First-principles data

β-GaSe (P63/mmc), +1% uniaxial strain along [0001], other dimensions held; B3LYP; calculated band gap: 2.27 eV [experimental value: unstrained GaSe (hexagonal, P63/mmc): band gap = 2.04 eV]